Computed values

1. Fe1 Ru6 W1 (P4/mmm): MACE-MPA-0 (machine-learned potential) (remark: not the ground state) incompressibility 285 GPa
2. Cu3 Mo2 (P4/nmm): PET-OMat-S (machine-learned potential) incompressibility 176 GPa
3. Cu4 Li1 Mn7 (Pmm2): SevenNet-0 (machine-learned potential) incompressibility 136 GPa
4. Mg2 O6 Sn1 Zr1 (R3): MACE-MPA-0 (machine-learned potential) incompressibility 156 GPa
5. Co1 Rh2 Se6 (C2/m): PET-OMat-S (machine-learned potential) incompressibility 88 GPa
6. Co1 Hf1 Mn1 Sn1 (F-43m): HISS incompressibility 196 GPa
7. Li2 Pd1 Sr1 (Cmcm): GGA-PBEsol incompressibility 28 GPa
8. ordered Cd0.2Mg0.4Zn0.4Se0.2Te0.8 (Cm): PET-OMat-S+D3(BJ) (machine-learned potential) incompressibility 43 GPa
9. Na2 Sc1 Se4 Ti1 (P2/m): SevenNet-0 (machine-learned potential) incompressibility 46 GPa
10. Ag1 Cd1 Rb1 S2 (P2/c): PET-OMAD-S (machine-learned potential) incompressibility 20 GPa
11. Ag3 Cu3 Ga2 (Pmmm): r²SCAN incompressibility 118 GPa
12. Al6 Cr1 Hf1 (P4/mmm): MACE-MPA-0 (machine-learned potential) incompressibility 120 GPa
13. Au2 Cd1 Se3 Si1 Te1 (Cm), pressurized to 0.5 GPa: r²SCAN incompressibility 33 GPa
14. ordered Rb0.5Na0.5BaP (P-4m2): GGA-PBEsol incompressibility 27 GPa
15. Mn5 Zn1 (Cmmm): PET-OMat-S (machine-learned potential) incompressibility 66 GPa
16. CsNa2Cl3 (P-3m1): HSE incompressibility 19 GPa
17. SnPtO4 (Cmmm): SevenNet-l3i5 (machine-learned potential) incompressibility 199 GPa
18. In1 Pd2 (C2/m): HSE incompressibility 140 GPa
19. Hf4 Mn1 (I4/m), fixed Ta4Mn cell: GGA-PBEsol incompressibility 208 GPa
20. C6 Mo2 Si3 Ta1 (P3m1): PET-OMat-S (machine-learned potential) incompressibility 198 GPa
21. Cd1 Cu2 Ge1 Se2 Te2 (Fmm2): PET-MAD-S 1.6 (machine-learned potential) incompressibility 54 GPa
22. Sc4N2Se3 (C2/m): SevenNet-0 (machine-learned potential) incompressibility 70 GPa
23. SrI2 (R-3m): LDA incompressibility 17 GPa
24. Cd1 Li2 S1 Te1 (P3m1): GGA-PBEsol incompressibility 34 GPa